Task: estimate the r²SCAN result for a Ga atom (bonded to 5 O; to 4 O without the defect; 3.92 Å from the defect) at interstitial H (charge -1; as H on metal; nearest metals Zn at 1.6 Å, In at 1.9 Å, Zn at 2.5 Å, Ga at 3.5 Å and Ga at 3.5 Å) in glassy InGaZnO₄ (remark: not checked against measurements; a learned potential made the glass; usually not the lowest form at this charge; without the cell's charged background, about 0.2 eV higher per unit of positive charge; with the core hole its sign may differ).
Answer: Ga 1s binding energy shift in the initial-state approximation, relative to the Ga mean in the pristine film -0.25 eV and initial-state contribution to the Ga 1s binding energy shift, referenced to the same atom with no defect present -0.18 eV

Q: What does r²SCAN give for an O atom (bonded to 2 Ga and 1 Zn; 2.96 Å from the defect) at an O vacancy holding two H (charge 0; as two H on metals; the missing O was bonded to 2 Ga and 1 Zn; nearest metals Ga at 1.8 Å, Zn at 2.0 Å, Zn at 3.0 Å, Zn at 3.1 Å and Ga at 3.2 Å) in amorphous ternary oxide containing gallium and zinc in a mole ratio of 1 to 1 (remark: such values missed their lab check; a learned potential made the glass; includes a lasting rearrangement of the glass; the sign means little, as η is near 1)?
A: The NQCC C_Q for ¹⁷O is 3.93 MHz and the quadrupolar asymmetry parameter ηQ is 1.

Task: estimate the HSE06-D3(BJ)//r²SCAN+rVV10 result for the etch step (*Si)SnF3 → *SiF + SnF2(g) (SnF2 leaving; once the site has reacted with 2 F2; Sn in place of the reacting Si atom) on fluorine-passivated Si(100)-2×1 surface with one fluorine atom on each dimer atom (1.18 nm² cell) (remark: not checked against measurements; may include the relief of strain in an etched pit).
Answer: ΔE_rxn to the adsorbed (pre-desorption) products -0.81 eV

Task: estimate the G0W0@ωB97X-D3(BJ)//ωB97X-D3(BJ) result for gaseous Ge(GeH3)Cl3 (name: trichloro(germyl)germane).
Answer: EB of occupied level 1 (numbered from the HOMO, degenerate levels grouped) 10.8 eV, EB of occupied level 2 (numbered from the HOMO, degenerate levels grouped) 11.8 eV, EB of occupied level 3 (numbered from the HOMO, degenerate levels grouped) 12.4 eV, EB of occupied level 4 (numbered from the HOMO, degenerate levels grouped) 13.2 eV, EB of occupied level 5 (numbered from the HOMO, degenerate levels grouped) 13.5 eV and EB of occupied level 6 (numbered from the HOMO, degenerate levels grouped) 14.2 eV

Q: What does r²SCAN give for silicon substituted for carbon near the interface of SiO₂ with the (11̄00) face of 4H-SiC (5.6 Å into the 4H-SiC from interface 1, at a site bonded to 4 Si) (remark: one site in one model; one charge is only metastable; the same calculation in HSE06 missed its lab check)?
A: The (+2/+1) charge transition level above the VBM of 4H-SiC is -0.14 eV.

Q: What does PBEsol ΔSCF on r²SCAN+rVV10 geometries give for a C atom (bonded to 3 H and Al; C-Al 1.98 Å; one of 2 alike) of intact adsorbed Al2Me6 on hydroxylated α-Al2O3(0001), with 15.3 bridging OH per nm² (coverage 0.73 per nm²) (remark: its lab check passed, but had no case like this; partly dissociated, with a bond stretched by over 18%)?
A: The EB(C 1s) (adsorbate-free surface E_vac = 0, calibrated to one experimental line) is 287.75 eV.

Q: What does HSE06 on r²SCAN+rVV10 geometries give for an m-ZrO₂ (010) slab in vacuum (P21/c, 5 cation layers) (bare) (remark: this method missed its lab check; the k-mesh can miss a band edge)?
A: The bulk-referenced ionization potential (average of the two surfaces) is 8.81 eV.

Task: estimate the RPBE result for Ga diffusion in Ru (bulk) (remark: the same calculation in r2SCAN missed its lab check).
Answer: energy of substitutional Ga relative to the lowest-energy Ga configuration there 0.00 eV and relative stability of the Ga_Ru–V_Ru pair (energy above the most stable Ga state there) 2.34 eV

Q: What does optB88-vdW//rev-vdW-DF2 give for the reaction Mo(CH2CHCH2)Cp(CO)2* + H* → MoCp(CO)2* + CH3CHCH2* on Mo(110) precovered with 4.6 H per nm² (1.75 nm² cell) (remark: the same calculation in rev-vdW-DF2 missed its lab check on clean surfaces' barriers; a bond is so stretched that an adsorbate may be little more than its pieces; an adsorbed state may be short-lived; a lower path, on which other bonds change too, may exist; the barrier may be too low, as DFT didn't follow the whole path; DFT didn't follow the whole path)?
A: The E_act vs. separately adsorbed reactants is 1.06 eV.

Q: What does ωB97M-V//ωB97X-D3(BJ) give for the gas-phase protolysis Ru(acac)2(CO)2 + HCOOH → Ru(HCOO)(acac)(CO)2 + Hacac (Hacac: acetylacetone (enol), acac: acetylacetonate) (remark: this method missed its lab check on transition metals' reaction enthalpies)?
A: The heat of reaction ΔH at 298 K is 34.9 kJ mol⁻¹, the Gibbs free energy change for the reaction at 100 °C and 1 bar is 26.4 kJ mol⁻¹, the Gibbs free energy change for the reaction at 200 °C and 1 bar is 23.4 kJ mol⁻¹, the Gibbs free energy change for the reaction at 300 °C and 1 bar is 20.4 kJ mol⁻¹ and the Gibbs free energy change for the reaction at 400 °C and 1 bar is 17.2 kJ mol⁻¹.

Task: estimate the r²SCAN result for V_O close to the interface in GeO₂/Ge(001) model 2 (1.5 Å into the Ge from interface 1, total charge +1, reaction: Ge-H-Ge → Ge-Ge + H on a nearby anion) (remark: one path at one site in one model; the products have a lower arrangement; not checked against measurements).
Answer: reverse reaction barrier 1.41 eV and energy change of the reaction (products minus reactants) -0.58 eV

Task: estimate the r²SCAN result for a-In-Sn-Zn-O (In:Sn:Zn = 3:1:2) containing an H_i defect (mean over samples) (remark: a learned potential made the glass; the activation energy is too high, to judge by measurements on In-Ga-Zn oxides).
Answer: activation energy for long-range migration out of the deepest trap site, charge +1 1.16 eV

Task: estimate the RPBE//r²SCAN+rVV10 result for the reaction OH* + H* → H2O(g) (recombinative desorption) at an adatom and the nearest rest atom (N-H and In-OH) on otherwise H-passivated InN(0001) slab with the 2×2 N-adatom structure (1.30 nm² cell) (remark: not checked against measurements).
Answer: reaction energy with products still adsorbed 2.05 eV

Q: What does RPBE ΔSCF on r²SCAN+rVV10 geometries give for a C atom (in C4H10AlO; bonded to 3 H and C; one of 2 alike) of the adsorbed product of the step AlMe2(OiPr) → AlMe(OiPr)* + Me* on bare TiN(100) (coverage 0.86 per nm²) (remark: its lab check passed, but had no case like this; the program warned about the relaxation's electronic state; the product may have lower forms; the hole is probably overscreened in this small cell; a charge-transfer final state, so the main line may lie higher)?
A: The C 1s BE (vs. EF, one-point calibration to experiment) is 286.24 eV.

Task: estimate the LC-ωPBE-D3(BJ)/SMD//B3LYP-D4 result for the aqueous cleavage of the Hf-O bond of Hf(OH)3-OAl(OH)2(H2O) (a cluster model of doped or mixed HfO2) by F⁻ (3 further explicit waters, etchant at 1 mol/L, a path on which the metal first binds the new group) (remark: this method missed its lab check; the change with temperature is unreliable; the metal has fewer neighbors than in many solids, so may react far more easily than its film; the metal may hold too few waters; ωB97M-V's barriers on metals are below measured ones; forms with a further bridge, which can be much lower, were left out).
Answer: log10(k_Eyring/s⁻¹) per bond at 80 °C with 1 mol/L etchant 4.6

Q: What does r²SCAN molecular dynamics give for the recoil ejection of N from the surface of bare GaN(10-10) (kick along the outward normal to the N atom, which has 4 N-Ga bonds to the surface and lies 0.91 Å below the highest atom, 0.99 nm² cell at 0 K, one trajectory after a recoil of 9.16 eV)?
A: The maximum restoring force on the N atom is 5.15 eV/Å, the N height change z − z0 at the peak restoring force is 1.77 Å, the exit angle relative to the surface normal as the nitrogen breaks free is 32 deg, the parallel kinetic energy E∥ of N on clearing the surface is 0.11 eV, the kinetic energy in the slab upon escape of the nitrogen atom is 0.40 eV and the largest slab-atom displacement at the moment the ejected N comes clear is 0.58 Å.

Q: What does harmonic transition-state theory on RPBE//rev-vdW-DF2 give for the reaction Rh(C2H4)2(Cp)* → Rh(C2H4)2* + (Cp)* on Rh(211) precovered with 7.9 O per nm² (1.78 nm² cell) (remark: the layer rearranges into a higher form than its reference, and a lower one may exist; only an estimate, as no saddle converged; may be too fast, as any rise to the separated fragments isn't counted)?
A: The log10 of the unblocked reaction probability per gas-surface encounter at 300 °C (no blocking by the layer) is -24.6.

Q: What does r²SCAN+rVV10 give for the etch step (*N)2SiF2 + HF(g) + HF(g) → (*N)SiF3 + *NH + HF(g) (HF breaking the Si-N back bond, with a second HF as the proton's relay; once the site has reacted with 1 HF) on amorphous Si3N4 with 4.3 NH2 and 4.3 NH per nm² (at the Si that starts bonded to F at 1.59, F at 1.61, N at 1.73 and N at 1.75 Å, whose 1.73 Å bond breaks, 1.16 nm² cell) (remark: not checked against measurements; one patch of a glass that a learned potential made; one site of one small amorphous model; the surface is metastable, as it has a lower form)?
A: The reaction energy from separated reactants to separated products at the most favorable site found is -1.44 eV.

Q: What does DD-r²SCAN give for Ga on Si's site next to Zr on Si's site in alpha-quartz SiO2 in P3221 (net spin 2 μB at charge +1 and 1 μB at charge 0, in a metastable form at charge +1) (remark: the same atoms are lower as another defect; from an extrapolated curve; such barriers missed their lab check, and real ones can be far lower)?
A: The classical barrier to hole trapping by the defect in charge state 0, from configuration-coordinate curves is 0.03 eV.

Q: What does r²SCAN ΔSCF give for an O atom (neighbours In at 2.06 Å (which has 5 O), In at 2.14 Å (5 O), In at 2.36 Å (6 O), In at 2.42 Å (6 O); 3.62 Å from the defect) at an O vacancy (charge +2; the missing O was bonded to 4 In; nearest metals In at 2.1 Å, In at 2.2 Å, In at 2.4 Å, In at 2.6 Å and In at 3.5 Å) in amorphous In-Ga oxide (In:Ga = 3:1) (remark: not checked against measurements; a learned potential made the glass; the structure isn't a minimum in HSE06; without the cell's charged background, about 0.2 eV higher per unit of positive charge)?
A: The oxygen 1s core-level binding energy minus its mean value in the film without defects is 0.20 eV.

Task: estimate the PBEsol on r²SCAN+rVV10 geometries result for perovskite SrHfO3 with 1 Zn for Hf and 2 Nb for Hf in 8 formula units (lowest arrangement found, stress-free, space group P-1, pseudocubic axes a ≤ b ≤ c) (remark: not checked against measurements).
Answer: average BEC of O along a -2.77 e, bb component of the Born effective charge tensor averaged over O sites -2.74 e and avg. O Born effective charge (BEC, cc component) -2.75 e

Q: What does rev-vdW-DF2 give for adsorbed RuCl on the mixed Ru/Si-terminated (110) surface of CsCl-type RuSi with a precoverage of 14.4 Si atoms per nm² (0.97 nm² cell) (remark: an adsorbed state may be short-lived)?
A: The total net Bader charge summed over the adsorbate atoms is -1.19 e, the adsorption-induced work function change is 0.29 eV and the highest harmonic wavenumber of the adsorbate is 244 cm^-1.

Task: estimate the PBEsol on r²SCAN geometries result for Ta hopping between interstitial positions in orthorhombic IrSi in Pnma (axes b < a < c) (remark: not checked against measurements).
Answer: activation energy for migration in the [010] direction 1.57 eV, barrier to migration parallel to the (100) plane 1.95 eV, activation energy for migration in three dimensions 1.95 eV, solution energy at the highest saddle point, relative to bulk Ta 3.96 eV, relative energy of the true interstitial configuration, referenced to the most stable configuration with the atom on a host site 1.08 eV and direct interstitial hopping barrier (no intermediate substitutional configuration) 0.81 eV

Q: What does DD-RSH-CAM give for a substitutional Be impurity at the In site (Be_In) in cubic In₃AlAs₄ in P4̄3m (an ordered alloy) (remark: this method missed its lab check)?
A: The most positive stable charge is 0.00 e and the lowest stable net charge is -1 e.

Task: estimate the r²SCAN result for N diffusion along the Σ3(112)[11̄0] symmetric tilt GB in bcc W (remark: this method missed its lab check).
Answer: E_segr vs the solute in its ground-state site in bulk W (<0 = bound) -1.84 eV

Task: estimate the CCSD(T) with measured sublimation enthalpies and rev-vdW-DF2's formation energy of the solid result for the reaction 1/2 [ScBr3]2(g) + 7/2 Si2Cl6(g) → ScSi(s) + 3 SiBrCl3(g) + 3 SiCl4(g).
Answer: ΔHr at 298 K 0.88 eV

Q: What does HSE06 on r²SCAN+rVV10 geometries give for polar orthorhombic (Pca21) ZrO2 with Ca on 3.12% of the cation sites, compensating vacancies on 1.56% of the O sites and uncompensated vacancies on 3.12% of the O sites (stress-free, one quasi-random Zr31CaO61 cell, uniform polarization reversal through the tetragonal structure)?
A: The computed band gap (at the transition state) is 2.05 eV.

Q: What does r²SCAN give for sulfur trapped by the silicon vacancy in tetragonal WSi₂ in I4/mmm (S next to 5 W and 9 Si)?
A: The closest S-W contact is 2.55 Å, the closest S-Si contact is 2.62 Å and the S offset from the closest perfect-lattice Si position (a vacancy) is 0.05 Å.

Task: estimate the all-electron r²SCAN ΔSCF on r²SCAN+rVV10 geometries result for a Cl atom (bonded to Nb; Cl-Nb 2.27 Å; one of 3 alike) of gaseous niobium pentachloride (NbCl5) (isolated molecule) (remark: its lab check passed, but lacked some of these elements).
Answer: Cl 2p3/2 BE shift (reference: Cl attached to H in HCl vapor) -1.26 eV

Task: estimate the TASK on r²SCAN geometries result for Se-doped 4H-SiC (P6₃mc, 1.56% of Si sites substituted, 7.6×10²⁰ cm⁻³) (periodic array of neutral dopants, site beside 4 C (quasi-cubic), at the undoped r2SCAN lattice, site symmetry 3m, no spin-orbit coupling) (remark: not checked against measurements; another form is close in energy, and other methods may prefer it).
Answer: Se p level centre in the conduction band, measured from the valence-band maximum 3.32 eV, bottom of the Se p level in the conduction band (above the valence band edge) 3.17 eV, top of the Se p level in the conduction band above the valence band edge 3.48 eV, Se p-level occupancy in the conduction band 0.0 % and share on Se of the Se p level in the conduction band 29 %

Q: What does HSE give for a Ca–Cu defect pair (Ca_Hf–Cuᵢ) in monoclinic HfO₂ in P2₁/c (charge 0, spin 1/2, about C1 symmetry, nucleus: O with 1 Cu at 1.94 Å and 3 Hf at 2.15 to 2.21 Å, 1.94 Å from the atom with the most spin)?
A: The l = 1 component of the spin population in the atom's PAW sphere is 0.072 electrons.

Task: estimate the optB86b-vdW on r²SCAN geometries result for Pd impurity in hexagonal ZrB₂ in P6/mmm (rich limits set by the pure elements or spontaneous vacancies, ignoring other compounds) (remark: the same calculation in r2SCAN missed its lab check; may not be converged with the cell's size; this route is in doubt).
Answer: activation energy for Zr-vacancy-mediated diffusion at equilibrium under Zr-rich conditions, referenced to the most stable site 12.20 eV and activation energy for Zr-vacancy-mediated diffusion at equilibrium under B-rich conditions, referenced to the most stable site 6.42 eV